Calculated properties

At the r²SCAN with spin–orbit coupling level, C32H36Br2N4 (space group P-1) shows a valence spin splitting of 0.00 meV, a valence spin splitting coefficient α of 0.00 eV Å, a conduction spin splitting of 0.00 meV and a conduction spin splitting coefficient α of 0.00 eV Å.
At the r²SCAN with spin–orbit coupling level, C7H4O3Pb (space group P21/c) shows a valence spin splitting of 0.00 meV, a valence spin splitting coefficient α of 0.00 eV Å, a conduction spin splitting of 0.00 meV and a conduction spin splitting coefficient α of 0.00 eV Å.
According to r²SCAN with spin–orbit coupling, Sr2BiH (space group P4/nmm) has a valence spin splitting of 0.00 meV, a valence spin splitting coefficient α of 0.00 eV Å, a conduction spin splitting of 0.00 meV and a conduction spin splitting coefficient α of 0.00 eV Å.
According to r²SCAN with spin–orbit coupling, CuCd₂GaS₄ (space group Cm) has a valence spin splitting of 0.00 meV, a valence spin splitting coefficient α of 0.09 eV Å, a conduction spin splitting of 0.00 meV and a conduction spin splitting coefficient α of 0.18 eV Å.
According to r²SCAN with spin–orbit coupling, Sr₂SiS₄ (space group P2₁/m) has a valence spin splitting of 0.00 meV, a valence spin splitting coefficient α of 0.00 eV Å, a conduction spin splitting of 0.00 meV and a conduction spin splitting coefficient α of 0.00 eV Å.
According to r²SCAN with spin–orbit coupling, Ta₂Se₉ (space group C2/c) has a valence spin splitting of 0.00 meV, a valence spin splitting coefficient α of 0.00 eV Å, a conduction spin splitting of 0.00 meV and a conduction spin splitting coefficient α of 0.00 eV Å.
According to r²SCAN with spin–orbit coupling, C₁₂H₁₈Br₂ (space group P2₁/c) has a valence spin splitting of 0.00 meV, a valence spin splitting coefficient α of 0.00 eV Å, a conduction spin splitting of 0.00 meV and a conduction spin splitting coefficient α of 0.00 eV Å.
At the r²SCAN with spin–orbit coupling level, CsUTaO6 (space group Imma) shows a valence spin splitting of 0.00 meV, a valence spin splitting coefficient α of 0.00 eV Å, a conduction spin splitting of 0.00 meV and a conduction spin splitting coefficient α of 0.00 eV Å.
At the r²SCAN with spin–orbit coupling level, K₂PtAs₂ (space group Cmcm) shows a valence spin splitting of 0.00 meV, a valence spin splitting coefficient α of 0.00 eV Å, a conduction spin splitting of 0.00 meV and a conduction spin splitting coefficient α of 0.00 eV Å.
At the r²SCAN with spin–orbit coupling level, Fr2LiTlBr6 (space group Fm-3m) shows a valence spin splitting of 0.00 meV, a valence spin splitting coefficient α of 0.00 eV Å, a conduction spin splitting of 0.00 meV and a conduction spin splitting coefficient α of 0.00 eV Å.
At the r²SCAN with spin–orbit coupling level, BiTa7O19 (space group P-6c2) shows a valence spin splitting of 32 meV, a conduction spin splitting of 140 meV and a conduction spin splitting coefficient α of 0.48 eV Å.
According to r²SCAN with spin–orbit coupling, low-temperature LiGaSi₂O₆ clinopyroxene has a valence spin splitting of 0.00 meV, a valence spin splitting coefficient α of 0.00 eV Å, a conduction spin splitting of 0.00 meV and a conduction spin splitting coefficient α of 0.00 eV Å.
According to r²SCAN with spin–orbit coupling, (H₅O₂)₂(SeO₄) (space group P-42₁c) has a valence spin splitting of 7 meV and a conduction spin splitting of 0.00 meV.
At the r²SCAN with spin–orbit coupling level, YBiO₄ (space group C2/c) shows a valence spin splitting of 0.00 meV, a valence spin splitting coefficient α of 0.00 eV Å, a conduction spin splitting of 0.00 meV and a conduction spin splitting coefficient α of 0.00 eV Å.
At the r²SCAN with spin–orbit coupling level, Ba₄P₃ (space group Pbam) shows a valence spin splitting of 0.00 meV, a valence spin splitting coefficient α of 0.00 eV Å, a conduction spin splitting of 0.00 meV and a conduction spin splitting coefficient α of 0.00 eV Å.
At the r²SCAN with spin–orbit coupling level, RbNbCl₆ (space group C2/c) shows a valence spin splitting of 0.00 meV, a valence spin splitting coefficient α of 0.00 eV Å, a conduction spin splitting of 0.00 meV and a conduction spin splitting coefficient α of 0.00 eV Å.
According to r²SCAN with spin–orbit coupling, LiLaCd₂O₄ (space group Cmcm) has a valence spin splitting of 0.00 meV, a valence spin splitting coefficient α of 0.00 eV Å, a conduction spin splitting of 0.00 meV and a conduction spin splitting coefficient α of 0.00 eV Å.
According to r²SCAN with spin–orbit coupling, Cs₃IF₂ (space group Immm) has a valence spin splitting of 0.00 meV, a valence spin splitting coefficient α of 0.00 eV Å, a conduction spin splitting of 0.00 meV and a conduction spin splitting coefficient α of 0.00 eV Å.
At the r²SCAN with spin–orbit coupling level, K2UOSe3 (space group Immm) shows a valence spin splitting of 0.00 meV, a valence spin splitting coefficient α of 0.00 eV Å, a conduction spin splitting of 0.00 meV and a conduction spin splitting coefficient α of 0.00 eV Å.
At the r²SCAN with spin–orbit coupling level, TlCr₂RhO₈ (space group P-3m1) shows a valence spin splitting of 0.00 meV, a valence spin splitting coefficient α of 0.00 eV Å, a conduction spin splitting of 0.00 meV and a conduction spin splitting coefficient α of 0.00 eV Å.
At the r²SCAN with spin–orbit coupling level, Rb₂Pb₃Cl₈ (space group C2/m) shows a valence spin splitting of 0.00 meV, a valence spin splitting coefficient α of 0.00 eV Å, a conduction spin splitting of 0.00 meV and a conduction spin splitting coefficient α of 0.00 eV Å.
According to r²SCAN with spin–orbit coupling, Cs₃RbHg₂Cl₈ (space group P-3m1) has a valence spin splitting of 0.00 meV, a valence spin splitting coefficient α of 0.00 eV Å, a conduction spin splitting of 0.00 meV and a conduction spin splitting coefficient α of 0.00 eV Å.
At the r²SCAN with spin–orbit coupling level, Y6CrO12 (space group R-3) shows a valence spin splitting of 0.00 meV, a valence spin splitting coefficient α of 0.00 eV Å, a conduction spin splitting of 0.00 meV and a conduction spin splitting coefficient α of 0.00 eV Å.
At the r²SCAN with spin–orbit coupling level, tetragonal silver tantalate shows a valence spin splitting of 0.00 meV, a valence spin splitting coefficient α of 0.00 eV Å, a conduction spin splitting of 0.00 meV and a conduction spin splitting coefficient α of 0.00 eV Å.
At the r²SCAN with spin–orbit coupling level, C₃H₆NNaO₄ (space group P2₁/c) shows a valence spin splitting of 0.00 meV, a valence spin splitting coefficient α of 0.00 eV Å, a conduction spin splitting of 0.00 meV and a conduction spin splitting coefficient α of 0.00 eV Å.
At the r²SCAN with spin–orbit coupling level, AgSc(CO₃)₂ (space group C2/c) shows a valence spin splitting of 0.00 meV, a valence spin splitting coefficient α of 0.00 eV Å, a conduction spin splitting of 0.00 meV and a conduction spin splitting coefficient α of 0.00 eV Å.
At the r²SCAN with spin–orbit coupling level, selenium (Se) (space group C222₁) shows a valence spin splitting of 29 meV, a valence spin splitting coefficient α of 0.43 eV Å and a conduction spin splitting of 69 meV.
At the r²SCAN with spin–orbit coupling level, NiGeSe₃ (space group C2/m) shows a valence spin splitting of 0.00 meV, a valence spin splitting coefficient α of 0.00 eV Å, a conduction spin splitting of 0.00 meV and a conduction spin splitting coefficient α of 0.00 eV Å.
At the r²SCAN with spin–orbit coupling level, C₇H₁₅N₃O₆ (space group P1) shows a valence spin splitting of 0.00 meV and a conduction spin splitting of 0.00 meV.
At the r²SCAN with spin–orbit coupling level, tetragonal inverse spinel zinc germanate shows a valence spin splitting of 1 meV and a conduction spin splitting of 0.00 meV.
According to r²SCAN with spin–orbit coupling, lead phosphate (Pb₃(PO₄)₂) (space group C2/c) has a valence spin splitting of 0.00 meV, a valence spin splitting coefficient α of 0.00 eV Å, a conduction spin splitting of 0.00 meV and a conduction spin splitting coefficient α of 0.00 eV Å.
At the r²SCAN with spin–orbit coupling level, K₃Be₂PaO₆ (space group P-3m1) shows a valence spin splitting of 0.00 meV, a valence spin splitting coefficient α of 0.00 eV Å, a conduction spin splitting of 0.00 meV and a conduction spin splitting coefficient α of 0.00 eV Å.